bare anatase TiO2(101), ordered monolayer of the alcohol C12H26O (R-OH → RO* + H*, R = dodecyl, H* on a surface anion), 2.58 molecules per nm², 1 per cell by rev-vdW-DF2 (remark: this kind of calculation missed its lab check; such changes were mostly too negative; protons moved, so the layer isn't quite the equation's product) -> ΔΦ (vacuum level shift, no band bending) -1.37 eV
bare (110)-oriented tungsten surface, ordered monolayer of the thiol C8H18S (R-SH → RS* + ½ H2, R = octyl), grafting density 4.04 molecules/nm², 2 per simulation cell by rev-vdW-DF2 (remark: this kind of calculation missed its lab check; such changes were mostly too negative) -> work function shift ΔΦ on coating -2.04 eV
hydroxylated α-Al2O3(0001) surface with 15.3 bridging OH groups per nm², ordered monolayer of the aminosilane C12H29NSi (O-H* + R-SiMe2(NMe2) → O-SiMe2R* + HNMe2, R = octyl), grafting density 2.56 molecules/nm², 2 per simulation cell by rev-vdW-DF2 (remark: this kind of calculation missed its lab check; such changes were mostly too negative) -> ΔΦ (vacuum level shift, no band bending) 0.32 eV
pristine m-HfO2(001), ordered monolayer of the thiol C4H10S (R-SH → RS* + H*, R = butyl, H* on a surface anion), grafting density 3.79 molecules/nm², 1 per simulation cell by r2SCAN+rVV10 on rev-vdW-DF2 geometries (remark: this kind of calculation missed its lab check; such changes were mostly too negative) -> ΔΦ (vacuum level shift, no band bending) -1.23 eV
bare Co(0001), ordered monolayer of the phosphonic acid C8H19O3P (R-PO(OH)2 → RPO3* + H2, R = octyl), 4.76 molecules per nm², 1 per cell by r2SCAN+rVV10 on rev-vdW-DF2 geometries (remark: this kind of calculation missed its lab check; such changes were mostly too negative) -> work function shift ΔΦ on coating -1.89 eV
bare (111)-oriented copper surface, ordered monolayer of the alcohol C8H18O (R-OH → RO* + ½ H2, R = octyl), grafting density 4.55 molecules/nm², 1 per simulation cell by BEEF-vdW on rev-vdW-DF2 geometries (remark: this kind of calculation missed its lab check; such changes were mostly too negative) -> work function shift ΔΦ on coating -1.47 eV
pristine (100) face of TiN, ordered monolayer of the carboxylic acid C7H6O2 (R-COOH → RCOO* + ½ H2, R = phenyl), grafting density 4.48 molecules/nm², 2 per simulation cell by optB88-vdW on rev-vdW-DF2 geometries (remark: this kind of calculation missed its lab check; such changes were mostly too negative; noisy by about 0.05 eV) -> work function shift ΔΦ on coating -0.16 eV
bare (110)-oriented molybdenum surface, ordered monolayer of the sulfonic acid C4H10O3S (R-SO3H → RSO3* + ½ H2, R = butyl), grafting density 3.58 molecules/nm², 1 per simulation cell by r2SCAN+rVV10 on rev-vdW-DF2 geometries (remark: this kind of calculation missed its lab check; such changes were mostly too negative) -> work function shift ΔΦ on coating -2.76 eV